Ti2GaGe3 (Amm2, #38) (biaxially strained by +1.6% in the (001) plane) was studied in HSEsol, where its energy relative to the unstrained cell equals 7.694 meV/atom and its mean in-plane stress, positive in tension equals 4.875 GPa.
MgCdZnO3 (P3m1) (+0.75% uniaxial strain along [1-100]) was studied in MACE-MPA-0 (machine-learned potential), where its energy relative to the unstrained cell equals 0.223 meV/atom and its uniaxial stress, positive in tension equals 0.703 GPa.
Within r²SCAN, YScIn2N4 (P4mm) (-2% biaxial strain in the (001) plane) is found to have an energy relative to the unstrained cell of 10.09 meV/atom and a mean in-plane stress, positive in tension of -6.410 GPa.
Within PET-OMAD-S (machine-learned potential), Cu7Ge (Fm-3m, #225) (shear strain of +0.75% between the [110] and [001] directions) is found to have an energy relative to the unstrained cell of 0.145 meV/atom and a shear stress of 0.532 GPa.
Within PET-OMat-S (machine-learned potential), CuPN2 (I-42d) (+2.4% uniaxial strain along [001]) is found to have an energy relative to the unstrained cell of 3.324 meV/atom and a uniaxial stress, positive in tension of 4.673 GPa.
SnSi2Ge3 (Cm, #8) (biaxially strained by -1% in the (001) plane) was studied in r²SCAN, where its energy relative to the unstrained cell equals 2.283 meV/atom and its mean in-plane stress, positive in tension equals -1.574 GPa.
zinc-blende boron monophosphide (+2% uniaxial deformation along [110], cell otherwise fixed) was studied in GFN1-xTB (tight binding), where its energy relative to the unstrained cell equals 5.149 meV/atom and its uniaxial stress, positive in tension equals 6.737 GPa.
rhombohedral barium metatitanate (uniaxial strain ε = +0.75% along [11-20]) was studied in BEEF-vdW, where its energy relative to the unstrained cell equals 0.131 meV/atom and its uniaxial stress, positive in tension equals 0.340 GPa.
Within EDIP (force field), open-framework elemental silicon (Si24) (biaxially strained by -0.5% in the (010) plane) is found to have an energy relative to the unstrained cell of 0.393 meV/atom and a mean in-plane stress, positive in tension of -0.574 GPa.
Within r²SCAN, chalcopyrite AgTlSe2 (I-42d, #122) (biaxially strained by -1.5% in the (100) plane) is found to have an energy relative to the unstrained cell of 1.380 meV/atom and a mean in-plane stress, positive in tension of -0.509 GPa.
Within r²SCAN, Sn3Si7 (I-4m2) (+3% uniaxial strain along [110]) is found to have an energy relative to the unstrained cell of 6.394 meV/atom and a uniaxial stress, positive in tension of 2.928 GPa.
Within GGA-PBEsol, CuCd2InSe4 (Cm, #8) (biaxially strained by +1% in the (010) plane) is found to have an energy relative to the unstrained cell of 1.358 meV/atom and a mean in-plane stress, positive in tension of 0.838 GPa.
BaS2 (barium disulfide) (Immm, #71) (biaxially strained by +3.6% in the (010) plane) was studied in GAM, where its energy relative to the unstrained cell equals 11.80 meV/atom and its mean in-plane stress, positive in tension equals 1.592 GPa.
Within r²SCAN+rVV10, InGaTe3 (Cmc21, #36) (uniaxial strain ε = +4.5% along [100]) is found to have an energy relative to the unstrained cell of 10.54 meV/atom and a uniaxial stress, positive in tension of 2.218 GPa.
Within rev-vdW-DF2, SiC (carborundum) (Cmmm, #65) (shear strain of +2.25% between the [010] and [100] directions) is found to have an energy relative to the unstrained cell of 0.262 meV/atom and a shear stress of 0.266 GPa.
Pb2SnSe2Te (P-3m1, #164) (+4.5% biaxial strain parallel to (10-10), zero out-of-plane strain) was studied in TM, where its energy relative to the unstrained cell equals 37.85 meV/atom and its mean in-plane stress, positive in tension equals 4.153 GPa.